Calculations on an O atom (bonded to 3 In and 1 Ga; 3.88 Å from the defect) at an O vacancy holding two H (charge 0; as two H on metals; the missing O was bonded to 4 In; nearest metals In at 2.1 Å, In at 2.2 Å, In at 2.6 Å, In at 2.6 Å and In at 3.5 Å) in amorphous In-Ga oxide (In:Ga = 2:1) with DFT-r2SCAN (remark: not checked against measurements; a learned potential made the glass; with the core hole its sign may differ) yield an initial-state O 1s binding energy relative to the average for oxygen in the defect-free film of 0.89 eV and an O 1s binding energy shift in the initial-state approximation, relative to the same atom without the defect of 0.33 eV.